Computed values

Cu3In2AlO6 in C2/m, neutral Cu vacancy (4-fold site), 36-atom cell, from the pure elements; SevenNet-0 (machine-learned potential); E_form 0.94 eV
Cu₂CdSnO₄ in No. 149, neutral copper vacancy defect (VCu), 24-atom supercell, referenced to the pure elements; MACE-MPA-0 (machine-learned potential); E_form 0.88 eV
Mg3ZnS4 in Cmmm, neutral Zn vacancy, 32-atom cell, from the pure elements; DFT-PBEsol; E_form 3.26 eV
Sn₆Ge₃Si₅ in No. 1, neutral antisite tin on the silicon sublattice (SnSi) (next to 2 Si and 2 Sn), 28-atom supercell, referenced to the pure elements; DFT (r2SCAN); E_form 0.17 eV
Mg2GeSiN4 in Pc, neutral Ge-on-Mg antisite (site 2 of 2), 32-atom cell, from the pure elements; DFT-PBE; E_form 4.06 eV
ordered Ge₀.₅Si₄.₅C in No. 6, neutral antisite germanium on the carbon sublattice (GeC) (site 2 of 2), 24-atom supercell, referenced to the pure elements; DFT-PBE (remark: doubtful: it includes the strain energy of another functional's geometry); E_form 0.90 eV
ordered InSe₀.₅S₀.₅, neutral indium vacancy defect (VIn) (next to 1 In and 3 S) in a sheet, 36-atom supercell, referenced to the pure elements; DFT-PBE; E_form 3.24 eV
BiSeI in No. 62, neutral iodine vacancy defect (VI), 24-atom supercell, referenced to the pure elements; SevenNet-l3i5 (machine-learned potential) (remark: doubtful: it includes the strain energy of another functional's geometry); E_form 1.10 eV
BiSb₃Se₂Te₄ in No. 1, neutral tellurium vacancy defect (VTe) (next to 1 Bi and 5 Sb), 30-atom supercell, referenced to the pure elements; PET-MAD-S 1.6+D3(BJ) (machine-learned potential); E_form 1.61 eV
NbPS in No. 71, neutral phosphorus vacancy defect (VP), 30-atom supercell, referenced to the pure elements; DFT-PBE; E_form 1.40 eV
V2AlO4 in I41/amd, neutral Al-on-V antisite, 28-atom cell, from the pure elements; DFT-PBE; E_form -1.39 eV
Sb₂S₃ in No. 166, neutral antimony vacancy defect (VSb), Sb-rich chemical potentials, 35 atoms per supercell, biaxial ε∥ = -0.5% in (0001); PBE+D3(BJ); E_form 1.86 eV
ordered SnS₁.₂₅Se₀.₇₅ in No. 160, neutral selenium vacancy defect (VSe), 24-atom supercell, referenced to the pure elements; DFT (r2SCAN); E_form 1.68 eV
ordered Si₀.₅Ge₀.₅ in No. 8, neutral silicon vacancy defect (VSi) (site 5 of 5), 30-site supercell, μ_Ge at the Ge-rich limit; DFT-PBE; E_form 3.14 eV
HfAsI in No. 156, neutral native hafnium interstitial (Hfᵢ), -1% biaxial strain in the (0001) plane of the ordered structure, 27-atom supercell, referenced to the pure elements; PET-OMat-S (machine-learned potential) (remark: doubtful: it includes the strain energy of another functional's geometry); E_form 0.56 eV
ordered Ge₀.₃₇₅Si₀.₆₂₅ in No. 38, neutral silicon vacancy defect (VSi) (site 2 of 4), 32-site supercell, μ_Ge at the Ge-rich limit; PET-OMat-S (machine-learned potential); E_form 2.90 eV
SiO₂ in No. 5, neutral oxygen vacancy defect (VO) (site 4 of 5), 24-site supercell, μ_O at the O-rich limit; DFT (r2SCAN) (remark: doubtful: it includes the strain energy of another functional's geometry); E_form 6.15 eV
Ga2AlPAs2 in Pm, neutral As-on-P antisite (next to 3 Al and 1 Ga), 24-atom cell, from the pure elements; PBEsol+D3(BJ) (remark: doubtful: it includes the strain energy of another functional's geometry); E_form 0.24 eV
ZnSiN2 in P3m1, neutral Zn vacancy, 36-atom cell, from the pure elements; PET-OMat-S (machine-learned potential); E_form 3.35 eV
InGaO₃ in No. 8, neutral indium vacancy defect (VIn) (4-fold site), 30-atom supercell, referenced to the pure elements; PBE+D3 (remark: doubtful: it includes the strain energy of another functional's geometry); E_form 7.11 eV
wurtzite CdSe, neutral oxygen interstitial (Oᵢ), 36-site supercell, μ_Se at the Se-rich limit; DFT (r2SCAN) (remark: doubtful: it includes the strain energy of another functional's geometry); E_form 0.26 eV
Ge6Si in C2/m, neutral Ge-on-Si antisite, 56-atom cell, Si-rich; PET-OMat-S (machine-learned potential); E_form -0.09 eV
Sb₂SeTe₂ in No. 160, neutral antisite antimony on the tellurium sublattice (SbTe) (3-fold site), 35-atom supercell, referenced to the pure elements; PBE+D3(BJ); E_form 0.51 eV
B₂NP in No. 156, neutral phosphorus vacancy defect (VP), 36-atom supercell, referenced to the pure elements; PET-OMat-S (machine-learned potential); E_form 2.41 eV
Ga₂SiO₅ in No. 62, neutral oxygen vacancy defect (VO) (site 2 of 4), 32-atom supercell, referenced to the pure elements; DFT-PBE; E_form 4.29 eV
TaMoS₂Se₂ in No. 156, neutral sulfur vacancy defect (VS) (next to 3 Mo), 24-atom supercell, referenced to the pure elements; PBE+D3(BJ); E_form 3.65 eV
Fe₇Co in No. 229, neutral antisite iron on the cobalt sublattice (FeCo), 32-site supercell, μ_Fe at the Fe-rich limit; DFT-PBEsol (remark: doubtful: it includes the strain energy of another functional's geometry); E_form 0.20 eV
TaWMoP₃ in No. 156, neutral hydrogen interstitial (Hᵢ), 24-atom supercell, referenced to the pure elements; SevenNet-l3i5 (machine-learned potential); E_form 0.78 eV
CuPt-ordered InGaAs2 in R3m, neutral In-on-As antisite (next to 1 Ga and 3 In), 28-atom cell, from the pure elements; DFT (r2SCAN) (remark: doubtful: it includes the strain energy of another functional's geometry); E_form 2.78 eV
TaNb₂CN₂ in No. 187, neutral niobium vacancy defect (VNb), +1.5% biaxial strain in the (0001) plane of the ordered structure, 24-atom supercell, referenced to the pure elements; PET-OMat-S (machine-learned potential); E_form 4.88 eV
Rh₃Si₂ in No. 164, neutral rhodium vacancy defect (VRh) (11-fold site), 30-site supercell, μ_Si at the Si-rich limit; MACE-MPA-0 (machine-learned potential); E_form 1.01 eV
CdZn₆O₇ in No. 12, neutral oxygen vacancy defect (VO) (site 2 of 4), 42-atom supercell, referenced to the pure elements; DFT (r2SCAN) (remark: doubtful: it includes the strain energy of another functional's geometry); E_form 4.09 eV